Simulation summary

r²SCAN+rVV10 predicts that SnS [P4/nmm] has a D$_{calc}$ of 4.943 g/cc, a mean nearest-neighbour distance of 2.709 Å, a lattice constant a of 4.826 Å, a c-axis lattice parameter of 4.349 Å and a ⟨d⟩ from the S site to its 4 NNs of 2.709 Å. Measurements on SnS (Pnma) find a density of 5.08 g/cm³ (288 to 298 K). r2SCAN gives U2Zr [P6/mmm] a D$_{calc}$ of 15.30 g/cc, a mean nearest-neighbour distance of 2.873 Å, a lattice constant a of 4.928 Å, a c-axis lattice parameter of 2.928 Å and a ⟨d⟩ from the Zr site to its 14 NNs of 3.161 Å. r2SCAN gives La$_{3}$YAu$_{4}$Sn$_{4}$ [C2/m] a D$_{calc}$ of 9.355 g/cc, a mean nearest-neighbour distance of 2.902 Å, a lattice constant a of 18.34 Å, a b-axis length of 4.687 Å, a c-axis lattice parameter of 8.139 Å and an interaxial angle β in the conventional cell of 116.2 °. r²SCAN+D3(BJ) predicts that SnTeSe$_{4}$ [C2/m] has a D$_{calc}$ of 5.776 g/cc, a mean nearest-neighbour distance of 2.739 Å, a lattice constant a of 14.09 Å, a b-axis length of 3.885 Å, a c-axis lattice parameter of 6.711 Å and an interaxial angle β in the conventional cell of 118.4 °. r2SCAN predicts that Ti$_{2}$MoSn [P4$_{2}$/mmc] has a D$_{calc}$ of 7.497 g/cc, a mean nearest-neighbour distance of 2.645 Å, a lattice constant a of 5.153 Å, a c-axis lattice parameter of 5.178 Å and a ⟨d⟩ from the Mo site to its 14 NNs of 2.996 Å. PBEsol predicts that V$_{3}$WCo$_{2}$Ge$_{3}$ [Amm2] has a D$_{calc}$ of 9.418 g/cc, a mean nearest-neighbour distance of 2.408 Å, a lattice constant a of 3.217 Å, a b-axis length of 11.43 Å, a c-axis lattice parameter of 6.450 Å and a ⟨d⟩ from the V site to its 11 NNs of 2.691 Å. HSE06+D3 predicts that C$_{2}$N$_{4}$O$_{4}$Se$_{3}$ [C2/c] has a D$_{calc}$ of 2.865 g/cc, a mean nearest-neighbour distance of 1.435 Å, a lattice constant a of 14.12 Å, a b-axis length of 8.722 Å, a c-axis lattice parameter of 8.904 Å and an interaxial angle β in the conventional cell of 126.3 °. r²SCAN+rVV10 predicts that Zr2V2PtSe10 [P3m1] has a D$_{calc}$ of 6.170 g/cc, a mean nearest-neighbour distance of 2.587 Å, a lattice constant a of 3.663 Å, a c-axis lattice parameter of 29.40 Å and a ⟨d⟩ from the V site to its 6 NNs of 2.550 Å. r2SCAN gives Cd$_{4}$HgO$_{5}$ [I4/m] a D$_{calc}$ of 9.011 g/cc, a mean nearest-neighbour distance of 2.336 Å, a lattice constant a of 7.544 Å, a c-axis lattice parameter of 4.730 Å and a ⟨d⟩ from the Hg site to its 5 NNs of 2.423 Å. rev-vdW-DF2 gives WVSSe3 [P3m1] a D$_{calc}$ of 7.196 g/cc, a mean nearest-neighbour distance of 2.474 Å, a lattice constant a of 3.288 Å, a c-axis lattice parameter of 12.42 Å and a ⟨d⟩ from the W site to its 6 NNs of 2.500 Å. r²SCAN+D3(BJ) gives CdI2-type SiS2 [P-3m1] a D$_{calc}$ of 2.827 g/cc, a mean nearest-neighbour distance of 2.299 Å, a lattice constant a of 3.272 Å, a c-axis lattice parameter of 5.840 Å and a ⟨d⟩ from the S site to its 3 NNs of 2.299 Å. Experiment gives SiS2 (orthorhombic, Ibam) a density of 2.02 g/cm³. r2SCAN gives CuInSe$_{2}$ [Ima2] (ordered, space group Ima2) a D$_{calc}$ of 5.684 g/cc, a mean nearest-neighbour distance of 2.459 Å, a lattice constant a of 8.209 Å, a b-axis length of 8.220 Å and a c-axis lattice parameter of 11.65 Å. In the lab, CuInSe2 (chalcopyrite, I-42d) shows a density of 5.77 g/cm³.